First-principles data

Compound & Symmetry & Theory & Permittivity at 633 nm (ε1) & Permittivity at 633 nm (ε2) \\
\hline
Sc₄Te₄Se & #12 & r2SCAN+rVV10 & 7.8 & 7.2 \\